At the HISS level, near-interfacial V_O defect with one N atom added, a-SiO2 on a-InGaZnO4, model #2 (0.5 Å into the a-InGaZnO4 from interface 2) (remark: one site in one model; the same calculation in HSE06 missed its lab check) shows a thermodynamic charge-state transition energy (+1/-1) measured from the valence band top of amorphous InGaZnO4 of 1.99 eV.